First-principles data

Q: What does r2SCAN-D4//rev-vdW-DF2 give for solid Hf(NO3)4 (molecular crystal, space group P21/c, 4 formula units per primitive cell, hypothetical packing copied from the Ti analogue) (remark: the same calculation in rev-vdW-DF2 missed its lab check on differences between like compounds; melting and decomposition are ignored)?
A: The decadic logarithm of the saturation pressure p$_{sat}$ in Pa at -25 °C is 0.0, the decadic logarithm of the saturation pressure p$_{sat}$ in Pa at 25 °C is 2.7, the decadic logarithm of the saturation pressure p$_{sat}$ in Pa at 75 °C is 4.6 and the T$_{subl}$ at p$_{sat}$ = 1 Torr is 286 K.

Task: estimate the TASK on r2SCAN+rVV10 geometries result for tetragonal (P4mm) BaTiO$_{3}$(001) sandwiched between IrO$_{2}$-terminated SrIrO$_{3}$(001) electrodes under short-circuit conditions (17 cation-containing layers, BaO facing the electrodes, cubic SrIrO$_{3}$ perovskite strained into registry with the film, atomically abrupt, monodomain) (remark: the same calculation in r2SCAN+rVV10 missed its lab check; a band edge is near the Fermi level in r2SCAN+rVV10, so carriers may spill into the film; includes any change in the interface's bonding).
Answer: change in electron Schottky barrier height on polarization reversal (P away from minus toward the electrode) 0.89 eV

Q: What does r2SCAN+rVV10 give for the reaction Al(CH3)3(g) → Al(CH3)2* + CH3* (dissociative adsorption; Al(CH3)2 goes to the C atom and CH3 to the Si atom) at two bonded surface atoms (bare Si and bare C) on otherwise H-covered 4H-SiC(11-20) (1.07 nm² cell) (remark: not checked against measurements)?
A: The precursor-state adsorption energy before reaction (negative = bound) is -0.90 eV and the reaction energy relative to the separated reactants is -3.30 eV.

Task: estimate the PBEsol ΔSCF on r2SCAN+rVV10 geometries result for a surface O atom (bonded to Si, and to Mo of the adsorbate; 0.4 Å below the adsorbate-free surface's top heavy atom) beside the adsorbed product of the step O-H* + MoCl5 → O-MoCl4* + HCl on (101) face of alpha-cristobalite SiO$_{2}$ carrying 4.9 hydroxyls per square nanometre as single silanols (coverage = 0.61/nm2) (remark: its lab check passed, but had no case like this; the product may have lower forms).
Answer: binding energy E$_{b}$ of the oxygen 1s level with respect to the vacuum level of the surface without adsorbates (calibrated to one measured line) 538.55 eV and XPS chemical shift of O 1s from the substrate component 0.61 eV

Task: estimate the r2SCAN meta-GGA result for Ag segregated at the fcc Ir Σ5 (210)[001] symmetric tilt GB (replacing Ir, 6.05 solute atoms per nm²).
Answer: minimum Ag-Ir distance 2.83 Å, Bader charge on the silver solute 0.22 e and solute-induced expansion normal to the boundary (relative to the clean boundary) 0.17 Å

Q: What does transition-state theory on rev-vdW-DF2//r2SCAN+rVV10 give for the reaction [C4H9S]* + TaCl5 → Cl* + [C4H9S]TaCl4 at a full inhibitor layer of butanethiol (bound by BuSH → C4H9S* + ½ H2; 6.1 per nm²), less one molecule per cell, on bare Cu(111) (1.48 nm² cell, gas at 10 Pa) (remark: not checked against measurements; from a constrained structure, not a true saddle; the top may be a constrained point on the way into the layer; with estimated vibrations)?
A: The Arrhenius activation energy E$_{a}$ with the adsorbed state as initial state, T = 400 °C is 1.22 eV, the log10[k(400 °C)/s⁻¹] for the adsorbed precursor state reacting is 3.0 and the log10 γ (γ = reaction probability per collision) at 400 °C is -10.0.

Q: What does rev-vdW-DF2 give for a single Al_ad on bare, dimerized Si(100) (buckled, p(2×2)) (remark: the same calculation in r2SCAN+rVV10 missed its lab check on metal adatoms)?
A: The adatom adsorption energy, E$_{ads}$ = E(slab+atom) − E(slab) − E(atom) is -2.995 eV.

Q: What does r2SCAN+rVV10 give for a surface O atom (bonded to Ga, and to Ta of the adsorbate; 0.4 Å above the adsorbate-free surface's top heavy atom) beside intact adsorbed Ta(NMe2)5 on bare amorphous InGaZnO4 (coverage 0.86 per nm²) (remark: one small patch, and a learned potential made the glass; partly dissociated, with a bond stretched by over 18%; at best metastable, as a reacted form is lower; a bond of the surface opens)?
A: The bond distance R(O–Ga) is 1.81 Å and the bond length between surface O and adsorbate Ta is 1.92 Å.

Task: estimate the r2SCAN+rVV10//rev-vdW-DF2 result for the reaction Mo(N(CH3)2)* + O* → Mo(CH3NCH2)* + OH* on Mo(111) (remark: the same calculation in rev-vdW-DF2 missed its lab check).
Answer: reaction barrier referenced to the separately adsorbed reactants 1.11 eV

Task: estimate the r2SCAN meta-GGA result for PdCu$_{4}$ (space group P4$_{2}$/m, No. 84) (geometry optimized at the r²SCAN level).
Answer: ⟨v$_{F}$⟩ 8.21 ×10⁵ m/s

Task: estimate the r2SCAN meta-GGA result for the L1_2 Al$_{3}$Sc(111)/Cl/L1_2 Al$_{3}$Sc(111) junction with 11.5 Cl atoms/nm² (bottom-up layer sequence, 0° between close-packed rows, leads aligned with one another) (remark: an idealized interface; a lower structure may exist).
Answer: q$_{Bader}$(Cl), interlayer average -0.75 e, minimum Cl-Al distance 2.31 Å and minimum Cl-Sc distance 2.45 Å

Task: estimate the ωB97M-V/C-PCM//B3LYP-D4 result for the aqueous cleavage of the B-O bond of B(OH)F-OSi(OH)3 (a cluster model of borosilicate glass) by water (helped by H3PO4) (3 further explicit waters, etchant at 1 mol/L, an alternative to the lowest path found, associative path) (remark: this method missed its lab check).
Answer: Gibbs energy of activation at 25 °C taken as the largest increase from the reactants or any preceding minimum 66.8 kJ/mol

Task: estimate the r2SCAN meta-GGA result for an O atom (of a hydroxyl; neighbours In at 2.13 Å (which has 6 O), In at 2.18 Å (6 O), In at 2.51 Å (5 O); H at 1.004 Å; 1.0 Å from the defect) at interstitial H (charge -1; as a hydroxyl; nearest metals In at 2.8 Å, In at 2.8 Å, In at 2.9 Å, In at 3.0 Å and In at 3.1 Å) in amorphous indium gallium zinc oxide with an atomic ratio of In:Ga:Zn = 2:1:1 (remark: not checked against measurements; a learned potential made the glass; it may ionize in a larger cell; metals trap two of the electrons, and in HSE06 such forms are almost never as stable as charge +1; includes a lasting rearrangement of the glass; without the cell's charged background, about 0.2 eV higher per unit of positive charge; with the core hole its sign may differ).
Answer: O 1s binding energy shift without final-state effects, relative to the O average in the defect-free film 0.27 eV and ΔE$_{B}$(O 1s, initial state) with respect to the same site in the defect-free cell -0.02 eV

Task: estimate the HSE06 hybrid DFT result for the N dopant at the O site of amorphous Ga-Zn-O with cation ratio Ga:Zn = 2:1 (O site with O–Ga bonds of 1.84, 1.86 and 1.87 Å before defect formation, ε$_{F}$ at the CBM, μ = ½E(N$_{2}$) and ½E(O$_{2}$)) (remark: a learned potential made the glass; not checked against measurements, and a related check on crystals missed; one site in one model).
Answer: formation energy at charge +1 6.12 eV and formation energy at charge -1 2.93 eV

Task: estimate the ωB97M(2)//PBE0-D3(BJ) result for the gas-phase reaction BEtCl2 → BCl2 + Et (remark: not checked against measurements).
Answer: BDE at 298 K 436.2 kJ/mol

Task: estimate the r2SCAN+rVV10 result for polar orthorhombic ZrO$_{2}$ (space group 29) with cation-site Al at 6.25% and compensating O vacancies on 1.56% of the O sublattice ((001) film, 0% biaxial strain, Zr$_{30}$Al$_{2}$O$_{63}$ SQS cell, homogeneous polarization switching via Pbcm with O crossing the cation planes) (remark: this method missed its lab check; real films switch at far lower fields).
Answer: intrinsic coercive field from the maximum slope of the switching path, forward 16.4 MV/cm and E$_{c}$,int from the path's maximum slope, backward direction 12.4 MV/cm

Task: estimate the r2SCAN meta-GGA result for an O atom (bonded to 4 In; 3.32 Å from the defect) at interstitial H (charge +1; as a hydroxyl; nearest metals Zn at 2.5 Å, Zn at 2.5 Å, Zn at 2.5 Å, In at 2.6 Å and In at 2.7 Å) in amorphous indium gallium zinc oxide with an atomic ratio of In:Ga:Zn = 2:1:2 (remark: not checked against measurements; a learned potential made the glass; the structure isn't a minimum in HSE06; without the cell's charged background, about 0.2 eV higher per unit of positive charge; with the core hole its sign may differ).
Answer: O 1s binding energy shift without final-state effects, relative to the O average in the defect-free film -0.19 eV and ΔE$_{B}$(O 1s, initial state) with respect to the same site in the defect-free cell 0.10 eV

Q: What does scalar-relativistic r2SCAN give for the Br + Y system (two neutral atoms in free space) (minimum-energy electronic state among those found)?
A: The E(HOMO) at a distance of 1.3 Å is -3.24 eV, the E(HOMO) at a distance of 1.4 Å is -3.29 eV, the E(HOMO) at a distance of 1.5 Å is -3.71 eV, the E(HOMO) at a distance of 1.6 Å is -3.63 eV, the E(HOMO) at a distance of 1.8 Å is -3.63 eV and the E(HOMO) at a distance of 2 Å is -3.75 eV.

Q: What does HSE06 on r2SCAN+rVV10 geometries give for substitutional S on the N site at the 180° domain wall lying in the (11$\bar{2}$0) plane of wurtzite AlN (inversion domain boundary of armchair type, q = +1, areal defect density 1/(107 Å²)) (remark: not checked against measurements; uncorrected for its images' field, which can attract the wall)?
A: The trapping energy of the defect at the domain wall, positive if attractive is 0.040 eV and the abs(E$_{domain}$ 1 − E$_{domain}$ 2) of the defect is 0.000 eV.

Task: estimate the LDA on r2SCAN+rVV10 geometries result for a wurtzite-phase Al$_{0.75}$Sc$_{0.25}$N (0001) layer between two grounded Zr-terminated ZrB$_{2}$ (0001) contacts (thickness 8 cation layers, zigzag-chain ordering of the minority cation, ZrB$_{2}$ in the AlB$_{2}$ structure strained to the film's in-plane lattice, single domain, abrupt interfaces) (remark: the same calculation in HSE06 missed its lab check; carriers spilled into the film in r2SCAN+rVV10, so barriers and fields reflect a pinned band edge, not the interface).
Answer: Schottky barrier for electrons Φ$_{Bn}$ (P away from the contact) -0.12 eV, electron injection barrier at the electrode to which the polarization points 1.61 eV, hole barrier Φ$_{h}$ at the interface with negative bound polarization charge 3.80 eV and depth of the valence-band maximum below the electrode Fermi level (P toward the interface) 2.07 eV

Q: What does RPBE give for Ge diffusion along the Σ5(310)[001] STGB in fcc Au (remark: the same calculation in r2SCAN missed its lab check; may depend on the cell's width)?
A: The relative energy of the Ge interstitial or interstitialcy, referenced to the most stable Ge state there is 0.17 eV.

Task: estimate the HSE06//r2SCAN+rVV10 result for the initially clean α-MoO$_{3}$(010) surface with 5.4 O atoms per nm² each replaced by 2 F (lateral cell area of 1.29 nm²) (remark: a rebuilt layer, which a real surface needn't reach; the slab may be too thin).
Answer: E$_{VBM}$ − E$_{vac}$ for the upper half of the slab -10.19 eV and conduction band edge of the slab's upper half on the absolute (vacuum) scale -7.04 eV

Q: What does harmonic transition-state theory on RPBE//rev-vdW-DF2 give for the RuCl(CO)* ⟶ Ru(CO)* + Cl* dissociation on the mixed Ru/Si-terminated (110) facet of RuSi (CsCl type)?
A: The decadic logarithm of the forward rate coefficient in s⁻¹ at 200 °C is 4.0, the decadic logarithm of the forward rate coefficient in s⁻¹ at 300 °C is 5.6, the decadic logarithm of the forward rate coefficient in s⁻¹ at 400 °C is 6.6 and the log10 of the reverse reaction rate per site in s⁻¹ at unit coverages and 300 °C is 11.7.

Task: estimate the PBE0-D3(BJ)//ωB97X-D3(BJ) result for gaseous CuCl(NCMe) (name: (acetonitrile)chlorocopper) (remark: not checked against measurements; the double hybrid and the other functionals disagree).
Answer: first vertical ionization energy 8.65 eV and AIE 8.59 eV

Q: What does r2SCAN meta-GGA give for an additional H atom in a-TiN (in one cell, at the highest saddle of the easiest endless path, with nearby atoms N 1.40, Ti 1.78, Ti 2.26 Å away, without zero-point energy) (remark: not checked against measurements; for H in metallic glasses such barriers are mostly above the measured ones; a learned potential made the glass)?
A: The activation energy Q$_{p}$ for permeation from gaseous H$_{2}$ on a per-atom basis is 1.28 eV and the activation energy of the diffusion coefficient is 1.97 eV.

Task: estimate the LAK on r2SCAN geometries result for a Zn atom (bonded to 4 O; 3.16 Å from the defect) at an O vacancy holding two H (charge 0; as two H on metals; the missing O was bonded to 2 Ga and 1 Zn; nearest metals Ga at 1.9 Å, Ga at 2.0 Å, Zn at 2.2 Å, Ga at 3.1 Å and Ga at 3.2 Å) in amorphous indium gallium zinc oxide with an atomic ratio of In:Ga:Zn = 1:3:2 (remark: such values missed their lab check; a learned potential made the glass).
Answer: electric quadrupole interaction constant C_Q(⁶⁷Zn) 24.9 MHz

Q: What does scalar-relativistic r2SCAN give for the Cr + Ru system (two neutral atoms in free space) (lowest state found, referenced to the free atoms) (remark: not checked against measurements)?
A: The interaction energy at a separation of 0.6 Å is 971.7 eV, the interaction energy at a separation of 0.7 Å is 530.0 eV, the interaction energy at a separation of 0.8 Å is 294.6 eV, the interaction energy at a separation of 0.9 Å is 169.3 eV, the interaction energy at a separation of 1 Å is 99.09 eV and the interaction energy at a separation of 1.1 Å is 57.60 eV.

Q: What does HSE06 hybrid DFT give for beta-palladium monohydride (geometry optimized at the r²SCAN level) (remark: the lattice has imaginary phonons at 295 K in one or more functionals)?
A: The ⟨v$_{F}$⟩ is 10.4 ×10⁵ m/s.

Task: estimate the HSE06 hybrid DFT result for B$_{\mathrm{i}}$ in 2H-molybdenum(IV) sulfide.
Answer: minimum B–S interatomic distance in charge state +3 1.98 Å, minimum B–S interatomic distance in charge state +1 1.86 Å and minimum B–S interatomic distance in charge state -1 1.70 Å

Q: What does r2SCAN+rVV10 on rescaled rev-vdW-DF2 geometries give for C in place of one Nb atom 2.2 Å below the Nb(110) surface (C relaxes off the site) (remark: the same calculation in rev-vdW-DF2 missed its lab check on pure metals; metastable, as a structure with a displaced host atom lies over 1 eV lower)?
A: The C-on-Nb formation energy E$_{form}$ (chemical potentials: gas-phase CH$_{4}$ − 2 H$_{2}$ for C, elemental solid for Nb) is 3.14 eV and the energy of segregation from the corresponding site 4.6 Å deep to this site (negative if favorable) is 0.01 eV.

Task: estimate the HSE06 hybrid DFT result for an O atom (bonded to 2 Si at 1.63 to 1.65 Å with an angle of 121°; 5.3 Å from the defect's centre; 1.9 Å into the Si from the interface) at interstitial H (charge -1; 0.7 Å into the Si from the interface) in a stack of Si(001) with an overlayer of Si$_{4}$O$_{5}$N$_{2}$ (remark: one small model of the interface).
Answer: ground-state intrinsic atomic orbital charge q$_{IAO}$ of O -0.92 e

Task: estimate the PBE0-D3(BJ)//ωB97X-D3(BJ) result for gaseous WOCl2 (remark: the singlet is spin-contaminated, so the true gap may be twice this; strong spin-orbit coupling is left out).
Answer: E(singlet) − E(triplet) 16.4 kJ/mol